First-principles data

Crystal; System; Functional; Net spin on all the N atoms [electrons]; Net spin on all the Si atoms [electrons]; Net spin on all the Ta atoms [electrons]
beta-Si3N4; Ta_i, q = +3, S = 1, approximate S6 symmetry; PBEsol on HSE06 geometries; 0.34; 0.18; 1.48